Simulation summary

Within HSE06 on r2SCAN+rVV10 geometries, Sr-substituted polar orthorhombic Hf0.5Zr0.5O2 with Sr on 3.12% of cation sites and 1.56% of the O sites vacant to compensate it (clamped to the polar phase's (111) plane at +2% biaxial strain, in its own lowest orientation, one quasi-random Zr16Hf15SrO63 cell) (remark: not checked against measurements) is found to have a calculated VBM–CBM gap (counting any defect levels) of 5.14 eV.
An In atom (bonded to 5 O; 3.80 Å from the defect) at interstitial H (charge -1; as H on metal; nearest metals Ga at 1.6 Å, Ga at 2.1 Å, In at 3.1 Å, Ga at 3.3 Å and Ga at 3.4 Å) in amorphous In-Ga-Zn oxide (In:Ga:Zn = 1:4:1) was studied in HSE06 on r2SCAN geometries (remark: such values missed their lab check, which had only other elements; a learned potential made the glass; usually not the lowest form at this charge; includes a lasting rearrangement of the glass), where its ¹¹⁵In nuclear quadrupole coupling constant (C_Q) equals -323 MHz.
the reaction Ir(C2H4)2(acac)* → Ir(CH3C(O)CHC(CH2)O)(C2H4)2* + H* on Ir(100) (acac: acetylacetonate) was studied in harmonic transition-state theory on r2SCAN+rVV10//rev-vdW-DF2 (remark: the same calculation in rev-vdW-DF2 missed its lab check on barriers; a bond is so stretched that an adsorbate may be little more than its pieces; it probably has a faster way to split), where its base-10 logarithm of the per-site reverse rate constant in s⁻¹ at 300 °C and unit coverages equals -1.1.
Within RPBE on rescaled r2SCAN geometries, a free-standing wire, 0.59 nm across and running along [2-1-10], of NbSi2 (niobium disilicide) [#180] (9 atoms per repeat, as Nb3Si6) (remark: not checked against measurements; partly reconstructed from the ideal cut) is found to have a formation energy per atom relative to the parent bulk crystal at 0 K of 1.144 eV/atom and a (E − E_bulk)/A at 0 K (A the nominal surface area) of 1.82 J/m^2.
Within HSE06 on r2SCAN geometries, an O atom (bonded to 2 In and 1 Ga; 2.72 Å from the defect) at an O vacancy (charge 0; the missing O was bonded to 3 Ga; nearest metals Ga at 1.5 Å, Ga at 1.6 Å, Ga at 2.4 Å, In at 3.4 Å and Ga at 3.4 Å) in amorphous ternary oxide containing indium and gallium in a mole ratio of 1 to 1 (remark: such values missed their lab check; a learned potential made the glass) is found to have a C_Q(¹⁷O) of 6.26 MHz.
The point defect K_Al in Al3Ni2 [#164] (the lowest of the inequivalent sites, rich limits set by the pure elements or spontaneous vacancies, ignoring other compounds) was studied in RPBE on r2SCAN geometries (remark: not checked against measurements), where its dissolution energy of K from bulk K (Ni-rich) equals 4.19 eV and its dissolution energy of K from bulk K (Al-rich) equals 5.18 eV.
Within DFT (r2SCAN), Ta at the Σ5 (001) twist boundary in face-centred cubic Cu (one solute atom per 0.64 nm²) (remark: only its sign was checked against measurements) is found to have a change in ideal work of separation per segregant atom, Rice-Wang thermodynamic model, segregant remaining at its as-fractured site (negative if embrittling) of 1.26 eV and a change in ideal work of separation per area, solute remaining where cleavage leaves it of 0.32 J/m^2.
Within r2SCAN+rVV10, a gain peak (mostly the antisymmetric N-C stretch of CH3 bonded to N) in the infrared difference spectrum (after less before, reacting groups only, field normal to the surface, 20 cm-1 line width) of the step Ti(NMe2)4 → Ti(NMe2)3* + NMe2* on Ru(0001) surface with a (2×2) overlayer of O in hcp hollows at 0.25 ML coverage (1.0 nm² cell) (remark: not checked against measurements; the product may have lower forms) is found to have an integrated absorption intensity A gained per cell, as for one IR line of equal height of 18 km/mol.